Simulation summary

When F3 Mo1 (Pm$\bar{3}$m, No. 221) is calculated with r2SCAN+U shifted to the HSE06 gap, the onset of direct absorption at 10 per μm is 5.06 eV, the direct absorption at 589 nm is 0.00 per μm and the efficiency of an ideal solar cell 0.5 μm thick by direct absorption is 0.0 %.
We ran r2SCAN shifted to the HSE06 gap on F6 Ga1 Y1 (Fm$\bar{3}$m, No. 225) and found that its onset of direct absorption at 10 per μm is 10.02 eV, its direct absorption at 589 nm is 0.00 per μm and its efficiency of an ideal solar cell 0.5 μm thick by direct absorption is 0.0 %.
We ran r2SCAN+U+rVV10 shifted to the HSE06 gap on Br6 Mn1 Rb2 Sn1 (Fm$\bar{3}$m, No. 225) and found that its onset of direct absorption at 10 per μm is 3.38 eV, its direct absorption at 589 nm is 0.00 per μm and its efficiency of an ideal solar cell 0.5 μm thick by direct absorption is 4.7 %.
We ran r2SCAN+rVV10 shifted to the HSE06 gap on Cl8 Mg1 Rb6 (Fm$\bar{3}$m, No. 225) and found that its onset of direct absorption at 10 per μm is 7.39 eV, its direct absorption at 589 nm is 0.00 per μm and its efficiency of an ideal solar cell 0.5 μm thick by direct absorption is 0.0 %.